Calculated properties

Ga₂AsCl (Pmn2₁) / GGA-PBEsol / V/N: 26.0 A^3/atom